Computed values

crystal & symmetry & case & functional & remark & result \\
\hline
ScCo4Au & F-43m & neutral Au-on-Co antisite, 24-atom cell & r2SCAN & - & mean outward displacement of first-shell atoms from the defect site 0.111 Å; maximum host-atom displacement Δr$_{max}$ 0.127 Å \\
PtPdV6Si2Ge2 & Pm & - & r2SCAN & - & ρ 8.150 g/cm³; nearest-neighbor distance averaged over all atoms 2.490 Å; unit-cell edge length a 5.308 Å; lattice constant b 4.056 Å; unit cell dimension c 7.670 Å; β angle of the conventional unit cell 93.84 deg \\
Ca$_2$HgBr$_6$ & C2/m, #12 & 2D slab, thickness 1 layer & TASK & - & EA 4.43 eV \\
AgInBi & Immm, #71 & (100) surface, slab thickness = 6.2 Å & HSE03 & - & calculated energy gap 0.00 eV \\
CoPt$_3$Ni$_2$ & C2/m, #12 & neutral vacancy on the nickel sublattice (site 3 of 3), supercell size: 36 atoms & r2SCAN & - & mean outward displacement of first-shell atoms from the defect site -0.022 Å; maximum host-atom displacement Δr$_{max}$ 0.053 Å \\
Y3Ag8 & C2/m & (110) surface, 7.6 Å film & r2SCAN & doubtful: the cells may differ in a second way, such as a distortion that only some of them made, so their differences needn't come from the stated change & surface energy 0.94 J/m^2 \\
Ti2WC2 & R3m & Mo substituting for W, 14.3% Mo & MS-PBEl & - & electronic DOS in a window of about ±0.4 eV centered on the Fermi energy 0.310 states/eV per atom \\
Hf2ZrAl & P4/mmm & neutral Al-on-Zr antisite, 32-atom cell, from the pure elements & PBEsol & - & energy of formation -0.18 eV \\
Zr$_2$AsN & P4/mmm, #123 & (110) surface, slab thickness = 7.6 Å & r2SCAN & doubtful & electronic DOS in a window of about ±0.2 eV centered on the Fermi energy 0.510 states/eV per atom \\
MgPd$_5$Ga$_2$ & I4/mmm, #139 & - & HSE06 & - & electronic DOS in a window of about ±0.4 eV centered on the Fermi energy 0.180 states/eV per atom \\
Pd$_7$Au & Fm$\bar{3}$m, #225 & substitutional cobalt on the palladium site (next to 2 Au and 10 Pd), doped with 14.3% cobalt & rev-vdW-DF2 & - & electronic DOS in a window of about ±0.4 eV centered on the Fermi energy 1.442 states/eV per atom; maximum local spin moment 2.117 μB \\
Mo$_3$Al$_2$C & P4$_1$32, #213 & substitutional copper on the molybdenum site, 1 out of 12 & r2SCAN & - & electronic DOS in a window of about ±0.4 eV centered on the Fermi energy 0.525 states/eV per atom \\